DFT results

Task: estimate the GFN1-xTB (tight binding) result for wurtzite BP (uniaxial [11-20] strain of -3%).
Answer: lowest optical phonon at the zone centre (negative if imaginary) 190.9 cm⁻¹

Task: estimate the GGA-PBE result for TaInO2 (P-6m2).
Answer: lowest optical phonon at the zone centre (negative if imaginary) 37.52 cm⁻¹

Task: estimate the PW91 result for Sc2In3Al3N8 (Cmm2) (+2.25% shear, axes [100] and [001]).
Answer: computed band gap 1.55 eV

Task: estimate the vdW-DF2 result for InGaAlN3 (Cc).
Answer: hole mass (harmonic mean over directions) 0.406 m_e

Q: What does GGA-PBEsol give for V2Al5 (P4/mbm) (uniaxial [100] strain of +1%)?
A: The lattice constant c is 2.692 Å, the density is 3.611 g/cm³, the mean distance to the nearest neighbour is 2.671 Å, the shortest distance from Al to its first shell of neighbours is 2.649 Å, the longest distance from Al to its first shell of neighbours is 2.937 Å and the mean transverse strain is -0.175 %.

Task: estimate the r²SCAN result for Cr2GeO4F2 (Pnma) (remark: not the ground state; doubtful).
Answer: hole mass (harmonic mean over directions) 5.658 m_e

Task: estimate the PBE+U result for Sr3IrFeO6 (R-3c).
Answer: lattice constant a 9.673 Å and lattice constant c 11.27 Å

Q: What does PET-OMat-S (machine-learned potential) give for Ga2SbPAs2 (I-4m2)?
A: The lowest optical phonon at the zone centre (negative if imaginary) is 39.74 cm⁻¹.

Q: What does GGA-PBEsol give for GeSi3O8 (P321) (biaxial ε_∥ = +1%, (0001) plane) (remark: doubtful)?
A: The longest distance from O to its first shell of neighbours is 1.756 Å.

Q: What does MACE-MPA-0 (machine-learned potential) give for Cu2ZnSnS4 (Pmn21)?
A: The energy relative to the I-4 structure is 5.44 meV/atom.

Task: estimate the LAK result for Sn2HfTiO6 (Amm2).
Answer: hole mass (harmonic mean over directions) 0.554 m_e

Q: What does GGA-PBEsol give for CrMoCN (P3m1) (biaxial ε_∥ = +2%, (0001) plane)?
A: The lattice constant a is 3.033 Å, the lattice constant c is 5.567 Å, the density is 6.515 g/cm³, the mean distance to the nearest neighbour is 1.870 Å, the shortest distance from Cr to its first shell of neighbours is 1.813 Å and the longest distance from Cr to its first shell of neighbours is 1.892 Å.

Q: What does PET-OMat-S (machine-learned potential) give for GaAlPAs (P3m1) (biaxial ε_∥ = -0.5%, (0001) plane)?
A: The volume is 22.1 Å³/atom.

Q: What does LAK give for SnTiN2 (R-3m)?
A: The density of states within about 0.2 eV of the Fermi level is 0.152 states/eV per atom and the mean Fermi velocity is 2.920 10⁵ m/s.

Task: estimate the PBE+D3(BJ) result for TiSnS2Se2 (P2/m) (biaxial ε_∥ = -3%, (100) plane).
Answer: volume 21.4 Å³/atom

Task: estimate the DFT-LDA result for FePd2Ni3 (P4mm) (fixed FeCo2Ni3 cell).
Answer: net moment 0.78 μB/atom